DFT results

bare (111)-oriented rhodium surface, C atom (in C2H5N; bonded to 3 H and N) of the adsorbed product of the step NMe2* → MeN=CH2* + H* (earlier: NMe2 is adsorbed alone), coverage 1.01 per nm²
functional: PBEsol ΔSCF on r2SCAN+rVV10 geometries
remark: its lab check passed, but had no case like this; the product may have lower forms
BE(C 1s) relative to the Fermi edge with single-line experimental calibration: 284.96 eV

amorphous Al₂O₃ surface with OH at an areal density of 7.2 nm⁻², C atom (bonded to 2 H and 2 C; C-C 1.53 to 1.54 Å) of intact adsorbed BuPO3H2, coverage 0.45 per nm²
functional: PBEsol ΔSCF on r2SCAN+rVV10 geometries
remark: its lab check passed, but had no case like this; one small patch, and a learned potential made the glass; the surface is metastable, as it has a lower form
C 1s binding energy (referenced to the vacuum level of the adsorbate-free surface, calibrated to one measured line): 290.56 eV